DFT results

According to LDA, a neutral vacant zirconium site in a sheet of zirconium tin sulfide (ZrSnS<sub>4</sub>) (36-atom host supercell) (remark: doubtful) has an IP of 6.55 eV.
At the LDA level, the (101) surface of PoGa2Se4 (I4/m) (9.7 Å film) shows an IP of 5.56 eV.
At the HSE06+D3 level, a sheet of Bi2Te3 (R3m) (1 layer) shows an IP of 5.67 eV. As measured, Bi2Te3 (R-3m) has an ionisation energy of 5.3 eV (photoemission threshold).
At the vdW-DF3-opt1 level, the (100) face of HgBa<sub>2</sub>AsSb (#11) (15.3 Å thick film) shows an IP of 3.15 eV.
According to PBEsol, a film with its surfaces parallel to the (11-20) planes of mercury bismuth arsenide (HgBiAs) (ca. 8 Å thick) has an IP of 4.45 eV.
According to HSE06, the (001) face of Ca<sub>2</sub>NF (#227) (9.9 Å thick film) has an IP of 3.41 eV.
According to r²SCAN, the (11-20) face of ZnGeN<sub>2</sub> (#160) (9.6 Å thick film) has an IP of 5.42 eV.
At the HSE06 level, germanium replacing antimony in a sheet of BiSbSeTe<sub>2</sub> (1 out of 7) (remark: doubtful) shows an IP of 5.57 eV.
According to HSE12s+SOC, an ultrathin sheet of ZrHf<sub>2</sub>S<sub>4</sub>Te<sub>2</sub> (#12) (2-layer) has an IP of 5.36 eV.
At the HSE06 level, the (001) face of ordered Si<sub>0.5</sub>Sn<sub>0.5</sub> (#199) (d<sub>slab</sub> = 7.1 Å, hydrogen termination) shows an IP of 4.44 eV.
According to r²SCAN, the (100) face of SnHg<sub>2</sub>SiAs<sub>4</sub> (#82) (6.0 Å thick film) has an IP of 5.20 eV.
According to r²SCAN, the (100) face of ordered PbS<sub>0.25</sub>Te<sub>0.75</sub> (#12) (21.8 Å thick film) has an IP of 5.25 eV.